Calculations on a Ga atom (bonded to 4 O at 1.83 to 1.90 Å) in a-GaZnO (Ga:Zn = 5:1) (melt-quench model no. 4, without defects) with r2SCAN with semicore states (remark: such values missed their lab check; a learned potential made the glass) yield a C_Q (e²qQ/h) of ⁷¹Ga of 29.0 MHz.